formula; space group; system; theory; E_form [eV atom⁻¹]; experimental value
ZnInGeN₃; No. 169; -; DFT-r2SCAN; -0.22; -
CaBiO(PO₄); No. 14; -; r2SCAN+rVV10; -2.54; -
Co₆Si₂B; No. 189; -; DFT-r2SCAN; -0.24; -
Ni₂Pd₃H; No. 139; -; DFT-r2SCAN; 0.04; -
CaCSbF; No. 6; -; DFT-r2SCAN; -1.80; -
Sc6Ir2B; Immm; -; DFT-r2SCAN; -0.69; -
ScSb₃Te₆; No. 11; -; r2SCAN+rVV10; -0.45; -
CaZnHf₂N₄; No. 63; -; DFT-r2SCAN; -1.44; -
Fe₂MoO₆; No. 15; -; r2SCAN+U; -1.70; -
ScW; No. 123; -; DFT-r2SCAN; 0.68; -
B₂O₂S; No. 141; -; r2SCAN+rVV10; -1.75; -
Ru₂VO₆; No. 7; -; r2SCAN+U; -1.68; -
MnPt₂AsF₃; No. 2; -; r2SCAN+rVV10; -1.69; -
BiMoSbSe5; P1; -; r2SCAN+rVV10; -0.47; -
Cr₂GaGe; No. 129; -; DFT-r2SCAN; -0.01; -
CuAuSe₂; No. 12; -; r2SCAN+rVV10; -0.10; -
CoRh2; R-3m; -; DFT-r2SCAN; 0.04; -
MgTiTe; No. 156; -; r2SCAN+rVV10; -0.55; -
Co₅Al₂Te₃; No. 164; -; r2SCAN+rVV10; -0.25; -
diindium trioxide; No. 148; spin-restricted; r2SCAN+U; -1.90; In2O3 (Ia-3): formation enthalpy -930.9 kJ/mol (298 K)
LuFe₆Ga₆; No. 71; -; DFT-r2SCAN; -0.27; -
Co₃Zn; No. 221; -; DFT-r2SCAN; 0.07; -
Tl4SnS3; Cc; -; r2SCAN+rVV10; -0.43; -
Cu₄WO₅; No. 28; -; DFT-r2SCAN; -1.20; -